Computed values

When P substituting for C (next to 2 Hf and 4 Ta) in HfTa3C4 in R-3m (under +3% of biaxial strain in the (111) plane, 1 in 16) is calculated with r2SCAN, the substitution energy is 1.10 eV.
We ran PBEsol on Mn substituting for Cd in zinc-blende CdTe in F-43m (1 in 16) and found that its substitution energy is 0.89 eV.
We ran r2SCAN on a platinum atom occupying a nickel lattice site (14-fold site) in cubic Mg3Ni20B6 in Fm-3m (1 out of 20) (remark: doubtful: it includes the strain energy of another functional's geometry) and found that its substitution energy is -0.26 eV.
When a vanadium atom occupying a titanium lattice site (site 1 of 2) in orthorhombic WTi3O8 in Cmmm (1 out of 6) is calculated with PBE, the substitution energy is 1.60 eV.
We ran vdW-DF2 on Sn substituting for Al (next to 6 Al and 8 Ru) in Ru2Cu3Al5 in P4/mmm (1 in 20) (remark: doubtful: it includes the strain energy of another functional's geometry) and found that its substitution energy is 2.32 eV.
When an aluminum atom occupying a magnesium lattice site (site 3 of 3) in monoclinic CdMg5Te6 in C2 (1 out of 15) is calculated with PET-OMAD-S (machine-learned potential), the substitution energy is 1.11 eV.
We ran PET-OMat-S (machine-learned potential) on an indium atom occupying a zinc lattice site (site 5 of 7) in rhombohedral Zn7S4Se2Te in R3m (1 out of 21) and found that its substitution energy is 1.10 eV.
When Pt substituting for Mn in B2 PdMn in Pm-3m (1 in 16) is calculated with r2SCAN (remark: doubtful: it includes the strain energy of another functional's geometry), the substitution energy is 0.38 eV.
We ran PBEsol+D3(BJ)-ATM on an indium atom occupying a germanium lattice site in orthorhombic SnGeO4 in Cmmm (1 out of 4) and found that its substitution energy is 2.28 eV.
When a nitrogen atom occupying a carbon lattice site (next to 4 Ta) in hexagonal TaSiC2 in P63mc (1 out of 24) is calculated with PET-OMAD-S (machine-learned potential), the substitution energy is -1.94 eV.
We ran r2SCAN on a nickel atom occupying a palladium lattice site in orthorhombic Co3Pd in Pmm2 (1 out of 8) (remark: doubtful: it includes the strain energy of another functional's geometry) and found that its substitution energy is -0.25 eV.
We ran MACE-MPA-0 (machine-learned potential) on As substituting for Si in VSi2 in P3112 (1 in 18) and found that its substitution energy is 0.83 eV.